Computed values

CsRbPuO2Br4 (space group Cm); DFT (r2SCAN) (remark: doubtful: it includes the strain energy of another functional's geometry); energy of mixing from Cs2PuO2Br4 and Rb2PuO2Br4 in the C2/m structure: -12.11 meV/atom